In the lab, NiB (orthorhombic, Cmcm) shows a formation enthalpy of -46.4 kJ/mol (298 K). DFT-PBEsol gives nickel monoboride (space group Pnma, no. 62) a formation energy of -0.30 eV per atom.
MACE-MPA-0 (machine-learned potential) gives Ti₄Ba₄P₇N (space group I4̄2m, no. 121) a bulk modulus K of 53 GPa.